Computed values

Calculations on Mg₃MnS₄ in Cmmm with HSE06 yield a HSE06 band gap reduction on ferromagnetic spin alignment of 0.26 eV and a HSE06 band gap in the ferromagnetic state of 2.98 eV.